Calculated properties

Crystal  Case  Theory  Remark  Result
a-InGaZnO (In:Ga:Zn = 2:3:1)  O atom (bonded to 2 Ga and 1 Zn; 3.37 Å from the defect) at an O vacancy holding one H (charge -1; as H on metal; the missing O was bonded to 1 In and 2 Ga; nearest metals Ga at 2.0 Å, In at 2.1 Å, Ga at 2.2 Å, Ga at 2.6 Å and Ga at 3.4 Å)  LAK on r²SCAN geometries  such values missed their lab check; a learned potential made the glass; it may ionize in a larger cell; metals trap two of the electrons, and in HSE06 such forms are almost never as stable as charge +1  ¹⁷O QCC (C_Q) 3.89 MHz
Ru(chd)(CO)3 adsorbed on Ru(0001) precovered with 10.1 H per nm²  1.59 nm² cell, chd: 1,3-cyclohexadiene  optB88-vdW//rev-vdW-DF2  the same calculation in rev-vdW-DF2 missed its lab check on clean surfaces; the search may have missed a lower arrangement of the layer  binding energy to the surface (negative if bound) -2.85 eV; ΔE_ads relative to the clean surface (positive = weaker adsorption) 0.59 eV
NO/α-cristobalite SiO₂(101), surface groups: 2.4 OSiMe3 nm⁻² + 2.4 OH nm⁻²  coverage 0.61 per nm², reacted: CH3NO (with CH3 from the surface, on Si)  HSE06-D3//r²SCAN+rVV10  not checked against measurements; one of several forms of this termination; other products may be lower  reaction energy for chemisorption from the gas, with reaction at the surface (negative = exothermic) -1.09 eV
the aqueous equilibrium [Cr(HO2)(H2O)5]²⁺ + HO2⁻ ⇌ [Cr(HO2)2(H2O)4]⁺ + H2O  ligand, in any protonation state: peroxide  ωB97M-V/SMD//B3LYP-D4 with 12 explicit outer waters  this method missed its lab check; the method's mean absolute error on like measurements is 1.8 log units  lg K for complex formation at 25 °C 6.7; standard molar Gibbs energy of reaction at 25 °C -38.4 kJ mol⁻¹